Crystal & Space group & Case & Method & Remark & Result \\
\hline
La5PdCu2 & Fmmm & neutral Pd vacancy, 32-atom cell, from the pure elements & r2SCAN meta-GGA & - & E_form 2.18 eV \\
In4PAs2Sb & P-4m2 & Se substituting for P, 1 in 4 & HSE06 hybrid DFT & doubtful: it includes the strain energy of another functional's geometry & substitution energy E_sub 0.03 eV \\
ordered HgAl₀.₅Ga₁.₅Se₂ & Cm & - & DFT (PBEsol) & - & formation energy per atom -0.42 eV/atom \\
CaLaIr & Pnma & Va(Ir)× defect, supercell size: 24 atoms & DFT (PBEsol) & - & density of states within about 0.4 eV of the Fermi energy 0.754 states/eV per atom \\